Calculated properties

Calculations on HgBeS2 in P3m1 with DFT-LDA (remark: doubtful) yield a bulk modulus of 82 GPa. Calculations on HfCr₃N₄ in #221 with GGA-PBEsol (remark: not the ground state) yield a bulk modulus of 259 GPa. Calculations on cubic strontium titanium oxide in #221 (at a pressure of 4.5 GPa) with r2SCAN meta-GGA yield a bulk modulus of 209 GPa. In the lab, SrTiO3 (Pm-3m) at ambient pressure shows a bulk modulus of 176 GPa. Calculations on Fe₉MnPtPd in #6 with PET-OMat-S (machine-learned potential) yield a bulk modulus of 150 GPa.